DFT results

r2SCAN+rVV10 predicts that the band of the antisymmetric N-C stretch of CH3 bonded to N (mixed with the rock of CH3 bonded to N; one mode per cell) at the reacting site after the step N-H* + HfCp(NMe2)3 → N-Hf(C5H5)(NMe2)2* + HNMe2 on β-Si3N4(0001) covered with NH2 (6.0 nm⁻²) and NH (6.0 nm⁻²) (in-plane cell area of 1.5 nm²) (remark: not checked against measurements; the product may have lower forms) has an out-of-plane IR intensity per cell of 23 km/mol.
rev-vdW-DF2 on r2SCAN+rVV10 geometries predicts that the reaction Hf-O + HF → Hf-F + H-O of one molecule with one Hf-O bond in HfO2 (amorphous) (at one representative 2.17 Å Hf–O bond, attacked Hf coordinated by 7 O, leaving O by 4 Hf at 101°, 106° and 130° to that bond) (remark: the same calculation in r2SCAN+rVV10 missed its lab check on reaction energies; a learned potential made the glass; other bonds change too; the search is unsure in glasses with a metal; the molecule splits at another bond first; the attacked bond doesn't fully break) has a ΔE_rxn (vs. free molecule + empty glass, negative = favourable) of 0.24 eV.
r2SCAN+rVV10 gives Mo(CO)6 adsorbed on a full inhibitor layer of benzotriazole (bound by benzotriazole + OH* → C6H4N3* + H2O; 3.6 per nm²) on a-Al2O3 with a surface OH coverage of 7.2 per nm² (A = 1.11 nm² per cell) (remark: not checked against measurements; one patch of a glass that a learned potential made; the slab has a lower form) an adsorption energy for molecular (undissociated) adsorption, negative if favourable of -0.61 eV.
ωB97M-V//ωB97X-D3(BJ) predicts that the gas-phase dissociation Zn(OiPr)⁺ → Zn + OiPr⁺ (rearranged) (remark: not checked against measurements; the ion is at best metastable) has a dissociation energy at 0 K of -1.31 eV.